Within DFT (r2SCAN), HfCoRhCu (Pmmm) is found to have an imaginary part of the dielectric constant due to interband transitions at 0.5 eV of 20, an imaginary part of the dielectric constant due to interband transitions at 0.75 eV of 19, an imaginary part of the dielectric constant due to interband transitions at 1 eV of 18, an imaginary part of the dielectric constant due to interband transitions at 1.25 eV of 20, an imaginary part of the dielectric constant due to interband transitions at 1.5 eV of 24 and an imaginary part of the dielectric constant due to interband transitions at 2 eV of 34.

Within DFT (r2SCAN), Mg2GaAl9 (P4/mmm) is found to have an imaginary part of the dielectric constant due to interband transitions at 0.5 eV of 219, an imaginary part of the dielectric constant due to interband transitions at 0.75 eV of 105, an imaginary part of the dielectric constant due to interband transitions at 1 eV of 55, an imaginary part of the dielectric constant due to interband transitions at 1.25 eV of 36, an imaginary part of the dielectric constant due to interband transitions at 1.5 eV of 34 and an imaginary part of the dielectric constant due to interband transitions at 2 eV of 32.

Within DFT (r2SCAN), YCu2Zn (Pnma) is found to have an imaginary part of the dielectric constant due to interband transitions at 0.5 eV of 65, an imaginary part of the dielectric constant due to interband transitions at 0.75 eV of 46, an imaginary part of the dielectric constant due to interband transitions at 1 eV of 40, an imaginary part of the dielectric constant due to interband transitions at 1.25 eV of 27, an imaginary part of the dielectric constant due to interband transitions at 1.5 eV of 20 and an imaginary part of the dielectric constant due to interband transitions at 2 eV of 18.

CaBe2Ge2 (P4/nmm) was studied in DFT (r2SCAN), where its imaginary part of the dielectric constant due to interband transitions at 0.5 eV equals 14, its imaginary part of the dielectric constant due to interband transitions at 0.75 eV equals 14, its imaginary part of the dielectric constant due to interband transitions at 1 eV equals 19, its imaginary part of the dielectric constant due to interband transitions at 1.25 eV equals 11, its imaginary part of the dielectric constant due to interband transitions at 1.5 eV equals 9.1 and its imaginary part of the dielectric constant due to interband transitions at 2 eV equals 8.6.

Within DFT (r2SCAN), SrLaIr4 (F-43m) is found to have an imaginary part of the dielectric constant due to interband transitions at 3 eV of 11 and an imaginary part of the dielectric constant due to interband transitions at 5 eV of 7.6.

Ti8Al2C3N3 (P-3m1) was studied in DFT (r2SCAN), where its imaginary part of the dielectric constant due to interband transitions at 3 eV equals 14 and its imaginary part of the dielectric constant due to interband transitions at 5 eV equals 11.

CaRu2Al9 (P6/mmm) was studied in DFT (r2SCAN), where its imaginary part of the dielectric constant due to interband transitions at 0.5 eV equals 17, its imaginary part of the dielectric constant due to interband transitions at 0.75 eV equals 10, its imaginary part of the dielectric constant due to interband transitions at 1 eV equals 15, its imaginary part of the dielectric constant due to interband transitions at 1.25 eV equals 28, its imaginary part of the dielectric constant due to interband transitions at 1.5 eV equals 18 and its imaginary part of the dielectric constant due to interband transitions at 2 eV equals 30.

Within DFT (r2SCAN), BaPd2SnAs (P4/nmm) is found to have an imaginary part of the dielectric constant due to interband transitions at 0.5 eV of 42, an imaginary part of the dielectric constant due to interband transitions at 0.75 eV of 35, an imaginary part of the dielectric constant due to interband transitions at 1 eV of 25, an imaginary part of the dielectric constant due to interband transitions at 1.25 eV of 17, an imaginary part of the dielectric constant due to interband transitions at 1.5 eV of 16 and an imaginary part of the dielectric constant due to interband transitions at 2 eV of 9.3.

CuAu-type NaBi was studied in r²SCAN+rVV10, where its imaginary part of the dielectric constant due to interband transitions at 0.5 eV equals 6.6, its imaginary part of the dielectric constant due to interband transitions at 0.75 eV equals 1.8, its imaginary part of the dielectric constant due to interband transitions at 1 eV equals 0.77, its imaginary part of the dielectric constant due to interband transitions at 1.25 eV equals 0.45, its imaginary part of the dielectric constant due to interband transitions at 1.5 eV equals 0.36 and its imaginary part of the dielectric constant due to interband transitions at 2 eV equals 0.41.

Within DFT (r2SCAN), NdAsS (Pnma) is found to have an imaginary part of the dielectric constant due to interband transitions at 0.5 eV of 14, an imaginary part of the dielectric constant due to interband transitions at 0.75 eV of 13, an imaginary part of the dielectric constant due to interband transitions at 1 eV of 15, an imaginary part of the dielectric constant due to interband transitions at 1.25 eV of 13, an imaginary part of the dielectric constant due to interband transitions at 1.5 eV of 12 and an imaginary part of the dielectric constant due to interband transitions at 2 eV of 13.

Within DFT (r2SCAN), Sr2MgPt4Sb3 (P-4m2) is found to have an imaginary part of the dielectric constant due to interband transitions at 3 eV of 8.4 and an imaginary part of the dielectric constant due to interband transitions at 5 eV of 6.3.

Within DFT (r2SCAN), Tm3Ni6Al2 (Im-3m) is found to have an imaginary part of the dielectric constant due to interband transitions at 3 eV of 9.5 and an imaginary part of the dielectric constant due to interband transitions at 5 eV of 6.1.